* orthorhombic Sn7TiO16 [No. 71], spin polarization neglected: r2SCANh density 6.68 g/cm³
* monoclinic HfSe3 [No. 11], (001) facet: r2SCAN+rVV10 ionization potential 5.58 eV
* double perovskite MgLa2GeO6: HSE06 hybrid DFT calculated least direct gap 6.10 eV, calculated band gap with spin-orbit coupling 5.98 eV
* AgZnInSe3 [C2221]: r2SCAN meta-GGA bulk modulus 56 GPa
* Bi7V8ReO32 [P1]: HSEsol formation energy -1.96 eV per atom
* zinc-blende InSb [F-43m]: r2SCAN+rVV10 mean surface energy of the equilibrium shape 0.568 J/m², flatness of the equilibrium shape 1, elongation of the equilibrium shape 1, sphericity of the equilibrium shape 0.94, formation energy of a 5 nm particle -0.043 eV per atom
* monoclinic Al4Sc2Ba6O15 [No. 9]: r2SCAN meta-GGA volume 14.7 Å³ per atom
* cubic Al8Sb7N [No. 216]: DFT (PBEsol) shear modulus 18 GPa, Young's modulus 49 GPa
* triclinic V8CdMg7O16 [No. 2]: HSE06 hybrid DFT calculated band gap 2.50 eV
* In16As16O [Pm], no spin: r2SCAN meta-GGA formation energy -0.40 eV per atom
* tetragonal TiBaN2 [No. 129], point defect V_N^{×}: r2SCAN meta-GGA change of the net moment by a vacancy 0.00 μB
* orthorhombic InBiSeS2 [No. 62]: r2SCAN meta-GGA shear modulus 16 GPa, Young's modulus 40 GPa